Computed values

NbMoAs2S4 [P21/m, no. 11], (0 0 1) face by r²SCAN -> surface formation energy 0.05 J/m2
Li7BiSe2 [C2/m, no. 12] by r²SCAN -> magnetic moment 0.00 μ_B/atom
BaBe2As2 [I4/mmm, no. 139], (1 0 3) face by r2SCAN+rVV10 -> surface formation energy 0.63 J/m2
Tl4RhRu3O14 [Pmna, no. 53] by r²SCAN (remark: the magnetic order is undecided) -> magnetic moment 0.00 μ_B/atom
Ti25Mo5N29 [P4/m], neutral N vacancy by GGA-PBEsol -> M_tot(with vacancy) − M_tot(pristine) 0.00 Bohr magnetons
modderite (cobalt arsenide) by r²SCAN -> modulus of rigidity 87 GPa, Young's modulus E 220 GPa
epsilon-NiIn, (0001) face, slab: large by BEEF-vdW, on RPBE's structures -> energy of adsorption Ead of hydrogen at the BEEF-vdW level -0.61 eV, energy of adsorption Ead of sulfur at the BEEF-vdW level -1.86 eV, BEEF-vdW adsorption energy of H relative to that of S 1.25 eV
ZnGa2SiP4 [I-42m, no. 121], (1 0 2) face by r²SCAN -> ionization energy 5.62 eV
CsY2Ru6Ge4As2 [I4/mmm, no. 139] by r²SCAN -> mean specific surface energy of the Wulff polyhedron 0.71 J/m2, proportion of the equilibrium particle surface occupied by the dominant facet type 69 %, particle flatness (Wulff model) 4.55, Wulff shape elongation 1, equilibrium morphology sphericity 0.65, formation energy of a 5 nm nanoparticle -0.479 eV per atom
Si2P2H7 [P-1, no. 2] by DD-RSH-CAM -> computed DD-RSH-CAM minimum direct gap minus fundamental gap 0.37 eV
Cu2SiSe3 [P21/c] by r2SCAN+rVV10 -> magnetic moment 0.00 μ_B/atom
ZnSnP2 (zinc tin phosphide) [P31m, no. 157] by HSE -> computed Eg^dir 1.34 eV, computed energy gap including spin-orbit interaction 1.32 eV; vs observed: ZnSnP2 (chalcopyrite, I-42d): band gap = 1.45 eV, band gap = 1.45 eV (300 K, direct, undoped)
Cs3BP2 [C2/c] by HSEsol -> magnetic moment 0.00 μ_B/atom
Al(NH3)PO4 [P3, no. 143] by r2SCAN+rVV10 -> magnetic moment 0.00 μ_B/atom
ScNb2AlB4 [P63/mmc] by r²SCAN -> modulus of rigidity 178 GPa, Young's modulus E 412 GPa
NaSbTe2 [C2/c] by r2SCAN+rVV10 -> volume 32.3 Å3/atom
BaRhPdInSn [P4/nmm, no. 129], (1 0 3) face by r²SCAN -> work function 3.48 eV
LiBa3SbO6 [R-3c], (01-12) surface by r²SCAN -> ionization energy 3.40 eV
ScNi4Si [Cmmm, no. 65], (2 2 1) face, spin-unpolarized by GGA-PBEsol -> surface formation energy 2.26 J/m2
Zn2SnSiAs4 [I-42m, no. 121], (1 0 2) face by r2SCAN+rVV10 -> surface formation energy 0.84 J/m2
GeV2O7 [P-421m] by r²SCAN -> formation enthalpy -2.23 eV per atom
Ti8TaSi15O47N [P1, no. 1] by GGA-PBEsol -> magnetic moment 0.00 μ_B/atom
HgCdIn4Se8 [F-43m, no. 216], start: r²SCAN by G0W0@r2SCAN -> minimum direct gap from r²SCAN-based G₀W₀ 0.90 eV, Eg,dir − Eg (G0W0 on r2SCAN) 0.22 eV
Pr2ZrS5 [Pnma, no. 62] by r2SCAN+rVV10 (remark: 4f moments left out) -> magnetic moment 0.00 μ_B/atom
AlHfF7 [Pnma, no. 62], (0 1 1) face by r²SCAN -> surface formation energy 0.83 J/m2
NaTa7Nb2C9 [P1, no. 1] by r²SCAN -> mass density 11.71 g cm⁻³, energy relative to the most stable decomposition products 111 meV atom⁻¹, cohesive energy per atom 7.81 eV per atom, N(EF) 0.20 per eV per atom
GdLuGaAlO6 [P-1, no. 2], (-1 1 2) face, against: GaN by HSE06, as a correction to r2SCAN (remark: about 0.3 eV less on a face of like energy) -> IP (HSE06) 7.97 eV, electron affinity (EA) from the HSE06 hybrid functional 1.26 eV
Mg5Ni2ZnSb2Te4 [R3m, no. 160] by RPBE -> E_ads(H) from RPBE -0.28 eV
CaTi4O8 [P-1, no. 2] by r2SCAN+U+rVV10 -> modulus of rigidity 53 GPa, Young's modulus E 134 GPa
YScS3 [Cmcm, no. 63] by r²SCAN -> mass density 3.69 g cm⁻³, energy relative to the most stable decomposition products 10 meV atom⁻¹, cohesive energy per atom 5.69 eV per atom; vs observed: YScS3 (orthorhombic, Pna21): density = 3.63 g/cm³ (single crystal, X-ray density)
Sc16AuGe11 [P-4] by r²SCAN -> formation enthalpy -0.89 eV per atom
InSbS4 [P2/m, no. 10] by DD-r2SCANH with spin-orbit coupling -> computed band gap 1.28 eV